First-principles data

r2SCAN+rVV10 predicts that MgZr₂N₃ (P3̄m1, trigonal) has a net spin moment of 0.00 μB per atom.

r2SCAN predicts that La2HfTiO4N2 (Pc) has a net spin moment of 0.00 μB per atom.

r2SCAN predicts that Mn₂CoB₂ (Cmmm, orthorhombic) has a net spin moment of 1.39 μB per atom.

r2SCAN+U predicts that TiTaO₄ (P2₁/c, monoclinic) has a net spin moment of 0.00 μB per atom.

r2SCAN+rVV10 predicts that Cu₃Sn₂Si₃P₆ (I4̄3m, cubic) has a net spin moment of 0.00 μB per atom.

r2SCAN predicts that SrAg₂TiS₄ (I4̄2m, tetragonal) has a net spin moment of 0.00 μB per atom.

r2SCAN gives Sc4As3Se (Pm-3m) a net spin moment of 0.00 μB per atom.

r2SCAN gives Sc2Zr6Ir (R-3) a net spin moment of 0.00 μB per atom.